Computed values

formula & space group & method & result \\
\hline
WZ gallium(III) arsenide & - & at 0 K, r²SCAN+rVV10 & largest component of the clamped Pockels tensor 2.59 pm/V; maximum clamped electro-optic figure of merit n³r 97.2 pm/V; clamped (n³r/ε)_max with ε along the field 7.36 pm/V \\
YInO3 & Pnma & at 0 K, the Pockels tensor & largest component of the clamped Pockels tensor 0.00 pm/V; max. n³r^S/ε (ε parallel to the field) 0.00 pm/V; n³r^S in the optimum orientation 0.0 pm/V \\
KLi3Nb4O12 & R3, no. 146 & at 0 K, r²SCAN+rVV10 & largest component of the clamped Pockels tensor 57.78 pm/V; n³r^S in the optimum orientation 690.8 pm/V; max. n³r^S/ε (ε parallel to the field) 10.80 pm/V \\
NaSnAs & P63mc & at 0 K, r²SCAN+rVV10 & largest component of the clamped Pockels tensor 5.10 pm/V; maximum clamped electro-optic figure of merit n³r 108.3 pm/V; clamped (n³r/ε)_max with ε along the field 9.10 pm/V \\
Mg2SnSiP4 & I-4, no. 82 & at 0 K, r²SCAN & largest component of the clamped Pockels tensor 3.30 pm/V; n³r^S in the optimum orientation 74.2 pm/V; max. n³r^S/ε (ε parallel to the field) 7.09 pm/V \\
Na2Nb4O11 & Cm, no. 8 & at 0 K, r²SCAN & largest component of the clamped Pockels tensor 57.22 pm/V; maximum clamped electro-optic figure of merit n³r 604.6 pm/V; clamped (n³r/ε)_max with ε along the field 14.20 pm/V \\
KSrTaO4 & I4mm, no. 107 & at 0 K, r²SCAN & largest component of the clamped Pockels tensor 6.90 pm/V; n³r^S in the optimum orientation 51.4 pm/V; max. n³r^S/ε (ε parallel to the field) 3.13 pm/V \\
KGeF3 & R3c, no. 161 & at 0 K, PBEsol & largest component of the clamped Pockels tensor 3.38 pm/V; maximum clamped electro-optic figure of merit n³r 12.3 pm/V; max. n³r^S/ε (ε parallel to the field) 2.20 pm/V \\
wurtzite BeO & P63mc & at 0 K, r²SCAN & largest component of the clamped Pockels tensor 1.35 pm/V; n³r^S in the optimum orientation 7.0 pm/V; max. n³r^S/ε (ε parallel to the field) 0.93 pm/V \\
thallium tellurite & Cm, no. 8 & at 0 K, r²SCAN & largest component of the clamped Pockels tensor 9.53 pm/V; maximum clamped electro-optic figure of merit n³r 115.7 pm/V; clamped (n³r/ε)_max with ε along the field 7.01 pm/V \\
LiAg2VO4 & I-42m, no. 121 & at 0 K, r²SCAN & largest component of the clamped Pockels tensor 5.04 pm/V; n³r^S in the optimum orientation 54.0 pm/V; max. n³r^S/ε (ε parallel to the field) 3.35 pm/V \\
bismuth(III) phosphate & C2, no. 5 & at 0 K, r²SCAN & largest component of the clamped Pockels tensor 19.14 pm/V; n³r^S in the optimum orientation 141.2 pm/V; max. n³r^S/ε (ε parallel to the field) 8.52 pm/V \\
Na2LiScH6 & R3, no. 146 & at 0 K, r²SCAN & largest component of the clamped Pockels tensor 2.80 pm/V; n³r^S in the optimum orientation 18.4 pm/V; max. n³r^S/ε (ε parallel to the field) 0.90 pm/V \\
Sr2BeTiO5 & Imma & at 0 K, the Pockels tensor & largest component of the clamped Pockels tensor 0.00 pm/V; max. n³r^S/ε (ε parallel to the field) 0.00 pm/V; n³r^S in the optimum orientation 0.0 pm/V \\
cesium hydroxide & Cmc21, no. 36 & at 0 K, r²SCAN & largest component of the clamped Pockels tensor 2.89 pm/V; maximum clamped electro-optic figure of merit n³r 13.5 pm/V; clamped (n³r/ε)_max with ε along the field 1.11 pm/V \\
barium tantalum oxynitride & Ima2, no. 46 & at 0 K, r²SCAN & largest component of the clamped Pockels tensor 32.36 pm/V; maximum clamped electro-optic figure of merit n³r 551.1 pm/V; clamped (n³r/ε)_max with ε along the field 16.65 pm/V \\
LiMgBN2 & I-4m2, no. 119 & at 0 K, r²SCAN & largest component of the clamped Pockels tensor 0.35 pm/V; maximum clamped electro-optic figure of merit n³r 1.6 pm/V; clamped (n³r/ε)_max with ε along the field 0.27 pm/V \\
WSbAsO6 & Pc & at 0 K, r²SCAN & largest component of the clamped Pockels tensor 18.03 pm/V; n³r^S in the optimum orientation 197.9 pm/V; max. n³r^S/ε (ε parallel to the field) 9.55 pm/V \\
Sr2SnSe3 & P-3m1, no. 164 & at 0 K, the Pockels tensor & largest component of the clamped Pockels tensor 0.00 pm/V; max. n³r^S/ε (ε parallel to the field) 0.00 pm/V; n³r^S in the optimum orientation 0.0 pm/V \\
Li4MoO5 & I4, no. 79 & at 0 K, r²SCAN & largest component of the clamped Pockels tensor 3.57 pm/V; maximum clamped electro-optic figure of merit n³r 27.6 pm/V; clamped (n³r/ε)_max with ε along the field 1.95 pm/V \\
stannous tungstate & Pc, no. 7 & at 0 K, r²SCAN & largest component of the clamped Pockels tensor 12.69 pm/V; n³r^S in the optimum orientation 139.8 pm/V; max. n³r^S/ε (ε parallel to the field) 6.11 pm/V \\
Ca3H(BH4)2As & P21 & at 0 K, r²SCAN & largest component of the clamped Pockels tensor 3.42 pm/V; n³r^S in the optimum orientation 29.9 pm/V; max. n³r^S/ε (ε parallel to the field) 3.60 pm/V \\
potassium metasilicate & Cmcm, no. 63 & at 0 K, the Pockels tensor & largest component of the clamped Pockels tensor 0.00 pm/V; max. n³r^S/ε (ε parallel to the field) 0.00 pm/V; n³r^S in the optimum orientation 0.0 pm/V \\
NaVWO6 & R3, no. 146 & at 0 K, r²SCAN & largest component of the clamped Pockels tensor 35.51 pm/V; n³r^S in the optimum orientation 417.1 pm/V; max. n³r^S/ε (ε parallel to the field) 20.91 pm/V \\
Li3Al2Ta3O12 & R3 & at 0 K, r²SCAN & largest component of the clamped Pockels tensor 15.85 pm/V; n³r^S in the optimum orientation 147.1 pm/V; max. n³r^S/ε (ε parallel to the field) 4.33 pm/V \\
SrGaH5 & P21, no. 4 & at 0 K, r²SCAN & largest component of the clamped Pockels tensor 3.85 pm/V; n³r^S in the optimum orientation 47.8 pm/V; max. n³r^S/ε (ε parallel to the field) 2.61 pm/V \\
K3VTe2S2 & Fmm2, no. 42 & at 0 K, r²SCAN+rVV10 & largest component of the clamped Pockels tensor 12.44 pm/V; maximum clamped electro-optic figure of merit n³r 151.0 pm/V; clamped (n³r/ε)_max with ε along the field 17.21 pm/V \\
alpha-Cs2MoO4 & Pnma & at 0 K, the Pockels tensor & largest component of the clamped Pockels tensor 0.00 pm/V; clamped (n³r/ε)_max with ε along the field 0.00 pm/V; maximum clamped electro-optic figure of merit n³r 0.00 pm/V \\
Rb2TeS2 & Imm2, no. 44 & at 0 K, r²SCAN+rVV10 & largest component of the clamped Pockels tensor 38.39 pm/V; maximum clamped electro-optic figure of merit n³r 568.6 pm/V; clamped (n³r/ε)_max with ε along the field 41.36 pm/V \\
defect chalcopyrite cadmium indium telluride & I-4, no. 82 & at 0 K, r²SCAN+rVV10 & largest component of the clamped Pockels tensor 6.91 pm/V; n³r^S in the optimum orientation 171.6 pm/V; max. n³r^S/ε (ε parallel to the field) 15.00 pm/V \\
CdAlSbTe & R3m & at 0 K, r²SCAN & largest component of the clamped Pockels tensor 4.02 pm/V; maximum clamped electro-optic figure of merit n³r 110.8 pm/V; clamped (n³r/ε)_max with ε along the field 9.63 pm/V \\
RbSeO2F & Cc & at 0 K, r²SCAN & largest component of the clamped Pockels tensor 11.89 pm/V; n³r^S in the optimum orientation 54.0 pm/V; max. n³r^S/ε (ε parallel to the field) 6.71 pm/V \\